Computed values

A (010)-oriented surface of Yb₂OS₂ (P2₁/c) (13.4 Å film) was studied in r²SCAN (remark: 4f levels left out), where its ionization potential (IP) equals 6.0 eV.
Within r2SCAN+SOC, a neutral Al-on-La antisite in LaMnAl3 (Pm-3m) (40-atom cell, from the pure elements) is found to have a defect formation enthalpy ΔHf of 3.7 eV.